oxygen interstitial in low-density a-InGaZnO$_4$ with a density of 4.75 g cm⁻³; HISS (remark: a learned potential made the glass; not checked against measurements; it may sooner change its charge at most sites; a lower hop is often missed); standard deviation over sites of the lowest single-hop barrier (charge 0, the O-O bond passes to another pair of O) 0.18 eV
interstitial hydrogen in amorphous indium antimony oxide (In:Sb = 5:1); HISS (remark: a learned potential made the glass; not checked against measurements); σ over sites of the lowest single-hop barrier, proton hopping to another O, charge +1 0.18 eV
Cl interstitial in 10:1:1 (In:Ga:Zn) amorphous In-Ga-Zn oxide; DD-PBE0 (remark: a learned potential made the glass; not checked against measurements; a lower hop is often missed; one hop doesn't show how mobile it is); std. dev. over sites of the minimum single-hop Cl migration energy, charge state -1 0.65 eV
an O vacancy in amorphous In-Mg oxide (In:Mg = 5:1); HISS (remark: a learned potential made the glass; not checked against measurements); std. dev. over sites of the lowest single-hop barrier for the vacancy to move, charge +2 0.37 eV